DFT results

crystal & system & method & remark & 0 K dissociation energy [eV] \\
\hline
gas-phase dissociation GaMe2(OAc)⁻ (rearranged) → GaMe(OAc)⁻ + CH3 & - & ωB97M-V//ωB97X-D3(BJ) & not checked against measurements; the ion is at best metastable & 1.62 \\
BCl$_2$I⁺ → I⁺ + BCl$_2$ in the gas phase & - & ωB97M-V//ωB97X-D3(BJ) & not checked against measurements & 4.04 \\
dissociation of gas-phase TiCl$_3$(OSiH$_3$)⁺ into TiCl$_2$(OSiH$_3$)⁺ and Cl & - & ωB97M-V//ωB97X-D3(BJ) & not checked against measurements; the ion is at best metastable & 1.42 \\
gas-phase dissociation Se(OEt)2⁻ → Se(OEt)⁻ + OEt & - & ωB97M-V//ωB97X-D3(BJ) & not checked against measurements; a structure keeps a stray imaginary mode & 1.30 \\
gas-phase dissociation SiH3Ph⁺ → SiH3 + Ph⁺ & - & ωB97M-V//ωB97X-D3(BJ) & not checked against measurements & 3.31 \\
the gas-phase dissociation Mg(NCO)2⁺ → Mg(NCO)⁺ + NCO & - & ωB97M-V//ωB97X-D3(BJ) & not checked against measurements & 1.89 \\
gas-phase dissociation ZnMe(NEtMe)⁺ → Zn(NEtMe) + CH3⁺ & - & ωB97M-V//ωB97X-D3(BJ) & not checked against measurements & 5.78 \\
the gas-phase dissociation CoMe2⁻ → CoMe⁻ + CH3 & - & ωB97M-V//ωB97X-D3(BJ) & not checked against measurements; a ground state's spin is unsure & 2.99 \\
gas-phase dissociation Ir(allyl)(CO)⁻ → Ir(CO)⁻ + allyl & - & ωB97M-V//ωB97X-D3(BJ) & not checked against measurements; unsure, as CCSD(T) disagrees & 3.13 \\
unimolecular decomposition NCO⁻ → O⁻ + CN in vacuum & parent molecule: the neutral radical of the isocyanato ligand & ωB97M-V//ωB97X-D3(BJ) & not checked against measurements; unsure, as CCSD(T) disagrees & 8.18 \\
gas-phase dissociation MoO2(acac)⁻ → MoO(acac) + O⁻ & acac: acetylacetonato & ωB97M-V//ωB97X-D3(BJ) & not checked against measurements; a ground state's spin is unsure & 6.20 \\
the gas-phase dissociation SnMe3(CH2SiMe3)⁺ → SnMe3 + CH2SiMe3⁺ (rearranged) & - & ωB97M-V//ωB97X-D3(BJ) & not checked against measurements & 1.11 \\
I atom loss from the rearranged gas-phase SiBrI$_3$⁺ ion to give SiBrI$_2$⁺ & - & ωB97M-V//ωB97X-D3(BJ) & not checked against measurements & 0.89 \\
gas-phase dissociation Rh(hfac)(CO)2⁺ → Rh(hfac)(CO) + CO⁺ & hfac: hexafluoroacetylacetonato & ωB97M-V//ωB97X-D3(BJ) & not checked against measurements & 7.55 \\
the gas-phase dissociation AlH(NCO)⁻ → Al(NCO) + H⁻ & - & ωB97M-V//ωB97X-D3(BJ) & not checked against measurements & 2.34 \\
gas-phase dissociation AlMe(NHMe)⁻ → Al(NHMe) + CH3⁻ & - & ωB97M-V//ωB97X-D3(BJ) & not checked against measurements & 2.55 \\
gas-phase dissociation Ta(SiCl3)Cl4⁻ (rearranged) → TaCl4 + SiCl3⁻ & - & ωB97M-V//ωB97X-D3(BJ) & not checked against measurements & 1.97 \\
the gas-phase dissociation HfCp2(OMe)⁺ → HfCp(OMe)⁺ + Cp & - & ωB97M-V//ωB97X-D3(BJ) & not checked against measurements & 4.90 \\
F⁺ formation from YF⁺ by Y loss in the gas phase & - & ωB97M-V//ωB97X-D3(BJ) & not checked against measurements; an atom's spin-orbit lowering may be too small & 17.63 \\
the gas-phase dissociation ZnH(hmds)⁺ → ZnH⁺ + hmds & hmds: bis(trimethylsilyl)amido & ωB97M-V//ωB97X-D3(BJ) & not checked against measurements & 3.79 \\
gas-phase elimination of the SiH$_3$⁻ anion from In(SiH$_3$)$_2$⁻ to leave In(SiH$_3$) & - & ωB97M-V//ωB97X-D3(BJ) & not checked against measurements & 1.85 \\
dissociation of gas-phase C$_6$HF$_5$⁺ into C$_6$F$_5$⁺ and H & parent molecule: pentafluorobenzene & ωB97M-V//ωB97X-D3(BJ) & not checked against measurements; a ground state's spin is unsure; spin-contaminated & 5.32 \\
gas-phase dissociation toluene⁺ → Ph + CH3⁺ & - & ωB97M-V//ωB97X-D3(BJ) & not checked against measurements & 5.53 \\
the gas-phase dissociation BCl2(SMe)⁺ → BCl(SMe)⁺ + Cl & - & ωB97M-V//ωB97X-D3(BJ) & not checked against measurements & 2.33 \\
SiHClBr$_2$⁺ → Cl⁺ + SiHBr$_2$ in the gas phase & - & ωB97M-V//ωB97X-D3(BJ) & not checked against measurements & 7.29 \\
gas-phase dissociation SiMe3Et⁺ → SiMe2Et⁺ + CH3 & - & ωB97M-V//ωB97X-D3(BJ) & not checked against measurements & 1.20 \\
the gas-phase dissociation AsO2(OH)⁻ → AsO(OH)⁻ + O & - & ωB97M-V//ωB97X-D3(BJ) & not checked against measurements & 4.24 \\
gas-phase elimination of the NH$_2$⁻ anion from SiCl(NH$_2$)$_2$⁻ to leave SiCl(NH$_2$) & - & ωB97M-V//ωB97X-D3(BJ) & not checked against measurements & 3.37 \\
gas-phase dissociation AcOtBu⁺ → (CH3)3COCO + CH3⁺ & parent molecule: tert-butyl acetate & ωB97M-V//ωB97X-D3(BJ) & not checked against measurements & 4.19 \\
dissociation of gas-phase SnFBr$_2$⁺ into SnBr$_2$⁺ and F & - & ωB97M-V//ωB97X-D3(BJ) & not checked against measurements & 3.79 \\
gas-phase dissociation SnCl2(NEtMe)⁻ → SnCl2 + NEtMe⁻ & - & ωB97M-V//ωB97X-D3(BJ) & not checked against measurements & 3.56 \\
gas-phase dissociation Sn(OH)(Me-amd)⁻ (rearranged) → Sn(OH) + Me-amd⁻ & Me-amd: N,N'-dimethylacetamidinato & ωB97M-V//ωB97X-D3(BJ) & not checked against measurements & 2.01 \\